| Formula | Space group | Case | Functional | Remark | Substitutional energy [eV] |
|---|---|---|---|---|---|
| Si4Ge3C | P-43m | P substituting for Ge, 1 in 12 | PBE+D3(BJ) | doubtful: it includes the strain energy of another functional's geometry | -0.38 |
| rhombohedral InAlSb₂ | R3m | Cd atom occupying an In lattice site, substitution level 1/7 | RPBE+D3 | doubtful: it includes the strain energy of another functional's geometry | 0.55 |
| rhombohedral LaYAl₂O₆ | R32 | Lu atom occupying an Y lattice site, substitution level 1/4 | PET-OMat-S (machine-learned potential) | - | 0.14 |
| hexagonal WMoSe₄ | P6̄m2 | Cr atom occupying a W lattice site, substitution level 1/4 | rev-vdW-DF2 | doubtful | 0.35 |